optB88-vdW//r²SCAN+rVV10 predicts that H2O adsorbed on a full inhibitor layer of benzotriazole (bound by benzotriazole + OH* → C6H4N3* + H2O; 4.2 per nm²) on amorphous HfO2 with 6.7 OH per nm² (1.19 nm² cell) (remark: r2SCAN+rVV10 missed its lab check on layers' densities and losses; one patch of a glass that a learned potential made) has an energy of molecular adsorption, with negative values meaning bound of -0.99 eV.